{"compound": "SiO2(101) (α-cristobalite, 4.9 single silanols/nm²)", "system": "band of the B-O stretch of O bonded to B and Si (one mode per cell) at the reacting site after the step O-H* + BCl3 → O-BCl2* + HCl, slab model with a cell area of 1.6 nm²", "method": "DFT-PBEsol", "remark": "such values missed their lab check in r2SCAN+rVV10; the product may have lower forms", "ν̃_harm [1/cm]": 1359}
{"compound": "cubic Co", "space_group": "Fm-3m, cubic", "system": "non-close-packed step running along [11-2] on the (111) surface, no reconstruction, monolayer-high, from the (243) vicinal surface with 7.3 Å wide terraces", "method": "LDA on rescaled PBEsol geometries", "remark": "such dipoles came out smaller than the few measured ones", "step dipole moment per repeat unit (positive when it reduces the work function) [D]": 0.406}
{"compound": "the gas-phase dissociative electron attachment e⁻ + Pd(MeCp)(allyl) → Pd(allyl)⁻ (rearranged) + MeCp", "method": "ωB97M-V//ωB97X-D3(BJ)", "remark": "not checked against measurements", "minimum energy thermochemically required for the reaction at 0 K [eV]": 2.18}
{"compound": "Al/Ta(110), single adatom at a close-packed step", "method": "transition-state theory on PBEsol", "remark": "the same calculation in r2SCAN+rVV10 missed its lab check on barriers", "per-path rate constant for hopping along the foot of the step at 25 °C [s⁻¹]": 1.5e+06, "per-path rate constant for hopping along the foot of the step at 100 °C [s⁻¹]": 3e+07, "per-path rate constant for hopping along the foot of the step at 250 °C [s⁻¹]": 8.9e+08, "per-path rate constant for hopping along the foot of the step at 400 °C [s⁻¹]": 5.9e+09}
{"compound": "ZB InP", "system": "complex formed by an In vacancy and Si on the In site (V_{In}–Si_{In}), charge -1, spin 1/2, about C1 symmetry, nucleus: In with 4 P at 2.55 to 2.57 Å, 2.56 Å from the atom with the most spin", "method": "DD-PBE0 on HSE06 geometries", "integrated spin magnetization in the atom's Voronoi volume [electrons]": 0.005}
{"compound": "CCHCHCHCHC* dissociation to CCHCHCHCC* + H* at the (111) surface of platinum", "method": "harmonic transition-state theory on rev-vdW-DF2", "remark": "this method missed its lab check on barriers", "log10 k_fwd (s⁻¹) at 200 °C": 1.4, "log10 k_fwd (s⁻¹) at 300 °C": 3.4, "log10 k_fwd (s⁻¹) at 400 °C": 4.9, "log10 of the reverse reaction rate per site in s⁻¹ at unit coverages and 300 °C": 5.2}
{"compound": "amorphous oxide of In and Ga in the atomic ratio 2:1", "system": "In atom (bonded to 5 O; 3.79 Å from the defect) at an O vacancy holding two H (charge +2; as one H on metal and a hydroxyl; the missing O was bonded to 2 In and 1 Ga; nearest metals Ga at 1.9 Å, In at 2.2 Å, In at 2.2 Å, In at 3.4 Å and In at 3.7 Å)", "method": "HSE06 on r2SCAN geometries", "remark": "such values missed their lab check, which had only other elements; a learned potential made the glass; the sign means little, as η is near 1", "¹¹⁵In NQCC (C_Q) [MHz]": 374}
{"compound": "zinc-blende CdTe", "space_group": "F-43m", "system": "Pb on Cd's site, net spin 0 μB at charge +2 and 1 μB at charge +1", "method": "HISS", "remark": "this method missed its lab check", "double donor level (+2/+1) above Ev [eV]": 0.20, "double donor level (+2/+1) below Ec [eV]": 1.65}